Simulation summary

According to DFT-PBEsol, cation-codoped polar orthorhombic ZrO2 containing In (12.5% of cation sites) and Nb (12.5% of cation sites) (unstressed, one Zr24In4Nb4O64 special quasi-random structure, single-domain, long axis labelled 1, positive 3 along the polarization relative to the fluorite parent phase) (remark: not checked against measurements) has a piezoelectric charge constant d33 of -2.7 pm/V, a piezoelectric charge constant d31 of -7.1 pm/V, a piezoelectric charge constant d32 of -2.4 pm/V, a piezoelectric charge constant d15 of -5.4 pm/V, a piezoelectric charge constant d24 of 10.2 pm/V and a clamped-film piezoelectric coefficient d33,f along c of -5.34 pm/V.
At the DFT (LDA) level, ZrO2:Sn (12.5 cat%) in the monoclinic P21/c phase (fully relaxed Zr28Sn4O64 supercell, one special quasi-random structure) (remark: not checked against measurements) shows a relative energy (polar Pca2_1 phase = 0) of -28.8 meV per formula unit.
According to HSE06 on r2SCAN geometries, an O atom (bonded to 1 In, 1 Ga and 2 Zn; 2.71 Å from the defect) at an O vacancy (charge 0; the missing O was bonded to 1 In, 1 Ga and 2 Zn; nearest metals Ga at 1.7 Å, In at 1.8 Å, Zn at 2.5 Å, Zn at 2.6 Å and Ga at 3.4 Å) in amorphous InGaZnO4 (cooled at 270 K/ps) (remark: such values missed their lab check; a learned potential made the glass; the sign means little, as η is near 1) has an oxygen-17 quadrupolar coupling C_Q of 2.39 MHz.
At the rev-vdW-DF2 level, CCHCH2CC/Ru(0001) (remark: this method missed its lab check) shows a formation energy (reference species: CH4(g), H2(g)) of 4.66 eV.
According to DFT-r2SCAN, a Zn atom (bonded to 4 O; 2.68 Å from the defect) at an O vacancy (charge +2; the missing O was bonded to 4 Zn; nearest metals Zn at 2.4 Å, Zn at 2.5 Å, Zn at 2.5 Å, Zn at 2.7 Å and Zn at 3.6 Å) in Ga-Zn-O in the amorphous phase (Ga:Zn at. ratio 1:5) (remark: not checked against measurements; a learned potential made the glass; without the cell's charged background, about 0.2 eV higher per unit of positive charge; with the core hole its sign may differ) has a ΔE_B(Zn 1s, initial state) with respect to the pristine-film Zn average of 0.70 eV and a Zn 1s binding energy shift without final-state effects, relative to the same atom in the absence of the defect of 0.58 eV.
According to DFT-HSE06, an N(Si)2(Ga) dangling-bond defect near the interfaces of Si3N4 with the polar faces of GaN (1.1 Å into the amorphous Si3N4 from interface 1, the Ga face, (0001), of GaN against Si3N4, total charge 0, reaction: N• + H2 → N-H + H) (remark: one path at one site in one model; the released atom ends up bonded, not free; an end point may not be fully relaxed; the path dips below its end; the products have a lower arrangement; not checked against measurements) has a final-state energy relative to the isolated neutral dangling bond and gas-phase H2 of 0.80 eV.
According to r2SCAN+rVV10, OH on clean TiN(100) (molecular adsorption, coverage 0.86 nm⁻²) has a deformation energy of the substrate of 0.79 eV, an adsorbate strain energy (distortion/interaction analysis) of 0.01 eV, an interaction term of the adsorption energy, with adsorbate and surface in their deformed geometries of -4.87 eV, a ΔE_c,nl on adsorption (nonlocal dispersion term) of -0.08 eV, a ΔZPE of adsorption of 0.10 eV and a highest-frequency harmonic mode of the adsorbate of 3858 1/cm.
At the LC-ωPBE-D3(BJ)/SMD//B3LYP-D4 with no outer waters level, the aqueous conversion of [In(NO3)(H2O)5]²⁺ (octahedral, singlet, ligand bound by 1 O) to [In(NO3)(H2O)6]²⁺ (capped trigonal prismatic, singlet, ligand bound by 1 O) (balanced by liquid water; ligand, in any protonation state: nitrate) (remark: not checked against measurements) shows a standard Gibbs energy difference (products − reactants) at 25 °C of 17.9 kJ mol⁻¹.
According to PW6B95-D3(BJ)//ωB97X-D3(BJ), the ligand redistribution BCl3(g) + SiH4(g) → BHCl2(g) + SiH3Cl(g) (remark: not checked against measurements) has a 298 K reaction enthalpy of -13.0 kJ mol⁻¹.
At the r2SCAN+rVV10//PBE0-D3(BJ) level, the gas-phase reaction Al(CH2CHCH2)Cl2 → AlCl2 + CH2CHCH2 (remark: not checked against measurements) shows a ΔH_298K of reaction of 252.0 kJ mol⁻¹.
According to HSE06 on r2SCAN+rVV10 geometries, a free-standing (001) slab of tetragonal (P42/nmc) ZrO2 with 6 cation layers (orientation referred to a 3.6 Å × 3.6 Å × 5.2 Å cell, in-plane strain ε_xx = ε_yy = -3%, uncovered faces) (remark: this method missed its lab check; the k-mesh can miss a band edge) has an ionization energy from the bulk VBM averaged over both surfaces of 8.86 eV.
According to ωB97M-V//ωB97X-D3(BJ), the gas-phase dissociative ionization e⁻ + SiH2BrI → SiH2Br⁺ + I + 2 e⁻ (remark: not checked against measurements) has a thermochemical threshold at 0 K of 10.78 eV.
According to DFT-r2SCAN, an In atom (bonded to 5 O; to 6 O without the defect; 2.51 Å from the defect) at an O vacancy (charge +2; the missing O was bonded to 1 In and 2 Ga; nearest metals Ga at 2.4 Å, In at 2.5 Å, Ga at 2.9 Å, Ga at 2.9 Å and Ga at 3.3 Å) in In-Ga-Zn oxide (amorphous, 1:4:1 metal atomic ratio) (remark: not checked against measurements; a learned potential made the glass; without the cell's charged background, about 0.2 eV higher per unit of positive charge; with the core hole its sign may differ) has a ΔE_B(In 1s, initial state) with respect to the pristine-film In average of 0.20 eV and an In 1s binding energy shift without final-state effects, relative to the same atom in the absence of the defect of 0.48 eV.
At the ωB97X-D3(BJ) level, gaseous ZnH(iPr) (name: hydrido(isopropyl)zinc) shows a Hirshfeld partial charge on zinc of 0.43 e, a Hirshfeld net atomic charge of the lone H substituent at the central Zn of -0.18 e and a Hirshfeld charge of the iPr ligand of -0.25 e.
According to HSE06-D3//r2SCAN+rVV10, H2S on the hydroxylated (111) surface of cubic bixbyite Y2O3, 3.1 bridging OH nm⁻² (molecular adsorption, coverage 0.52 nm⁻²) (remark: not checked against measurements; at best metastable, as a reacted form is lower in r2SCAN+rVV10) has a binding energy to the surface (negative if bound) of -0.73 eV.
At the HSE06 + Boltzmann transport with a constant mean free path level, Ni3Si5Y2 (Ibam) (r2SCAN-optimized geometry with lattice parameters c < a < b) (remark: the same calculation in r2SCAN missed its lab check) shows an apparent charge-carrier density from the modulus of the mean Hall constant at 295 K of 0.776 ×10²² cm⁻³ and a Hall mobility per nm of mean free path at 295 K of 3.40 cm²/Vs.
At the HSE06 on r2SCAN geometries level, a Ga atom (bonded to 4 O; 3.21 Å from the defect) at interstitial H (charge -1; as H on metal; nearest metals Zn at 1.8 Å, In at 1.9 Å, Ga at 2.7 Å, In at 3.2 Å and Ga at 3.2 Å) in In-Ga-Zn oxide (amorphous, 1:3:2 metal atomic ratio) (remark: such values missed their lab check; a learned potential made the glass; usually not the lowest form at this charge) shows a ⁷¹Ga C_Q of -16.9 MHz.
According to RPBE//r2SCAN+rVV10, the removal of one surface atom as H2O(g) on OH-terminated a-SiO2 with 5.5 HF/nm² adsorbed (rearranged structure) (1.45 nm^2 surface supercell) (remark: not checked against measurements; a rebuilt layer, which a real surface needn't reach; an upper bound; one patch of a glass that a learned potential made) has a removal energy at the easiest site found, with any ligands taken from the surface of 0.11 eV.
According to rev-vdW-DF2, AlH2Br on Al/Sc-terminated Al3Sc(111) (remark: some starts fell apart, so it may be short-lived) has a shortest Al(adsorbate)–Al(surface) bond length of 2.64 Å, a minimum adsorbate–surface Al–Sc distance of 3.10 Å, a minimum adsorbate–surface Br–Sc distance of 2.76 Å, a minimum adsorbate–surface H–Al distance of 1.81 Å, a d(Al–Br) in the adsorbate of 2.43 Å and a length of the longest Al-H bond within the adsorbed species of 1.73 Å.
At the DFT-HSE06 level, V_O near the orthorhombic Hf0.5Zr0.5O2(100)/amorphous SiO2 interface (a-SiO2 side, 5.8 Å from interface 2, site with 2 Si nearest neighbors) (remark: one site in one model; this method missed its lab check) shows an ε(+2/0) above the valence band of orthorhombic-phase Hf0.5Zr0.5O2 of 1.05 eV, a transition level below conduction band of orthorhombic Hf0.5Zr0.5O2 (+2/0) of 4.51 eV, a thermodynamic transition level ε(+2/0) relative to the valence band maximum of amorphous SiO2 of 1.64 eV and an energy from the +2/0 transition level up to the amorphous SiO2 CBM of 5.83 eV.
At the transition-state theory with Eckart tunneling on PW6B95-D3(BJ)//ωB97X-D3(BJ) level, the protonolysis reaction BCl3(g) + (CH3)2NNH2(g) → BCl2NHN(CH3)2(g) + HCl(g) (remark: the same calculation in ωB97M-V missed its lab check on rates) shows a log10 k_HPL at 100 °C (k in cm³/molecule/s) of -17.1, a log10 k_HPL at 200 °C (k in cm³/molecule/s) of -16.6, a log10 k_HPL at 300 °C (k in cm³/molecule/s) of -16.3 and a log10 k_HPL at 400 °C (k in cm³/molecule/s) of -16.0.
At the r2SCAN+rVV10//rev-vdW-DF2 level, Mo(C6H6)(CO)2 adsorbed on Mo(110) precovered with 11.4 O per nm² (1.75 nm² cell) (remark: the same calculation in rev-vdW-DF2 missed its lab check on clean surfaces; the layer rearranges into a higher form than its reference, and a lower one may exist; the layer has a lower arrangement that the search missed) shows a formation energy referenced to solid Mo and gas-phase CH4, H2O and H2 of 8.78 eV and a change in adsorbate binding energy from the clean surface (positive = weakened, negative = strengthened) of 1.87 eV.
According to PBE0-D3(BJ) on r2SCAN+rVV10 geometries, the reaction Al-O + H2O → Al-OH + H-O of one molecule with one Al-O bond in Al2O3 in the amorphous state (single typical site: bond length 1.95 Å, Al under attack with 5 O neighbors, departing O with 3 Al neighbors and angles to the bond of 98° and 121°) (remark: the same calculation in r2SCAN+rVV10 missed its lab check on reaction energies; a learned potential made the glass; other bonds change too; the search is unsure in glasses with a metal; includes a lasting rearrangement of the glass) has an energy of reaction from the separated gas molecule and glass, negative when energetically favored of 0.87 eV.
According to r2SCAN on r2SCAN+rVV10 geometries, a free-standing (100) slab of monoclinic (P21/c) HfO2 with 4 cation layers (clean surface) (remark: not checked against measurements) has a surface energy (mean of both faces) of 1.96 J m⁻², a ΔE vs. bulk monoclinic (P21/c) of 831.4 meV per cation and a vacuum-level difference ΔE_vac between the two sides (absolute value) of 0.00 eV.